Q: What does HSE12 give for BeCdSeTe₃Zn₂ (Pm) (pressurized to 4 GPa)?
A: The calculated band gap is 2.2 eV.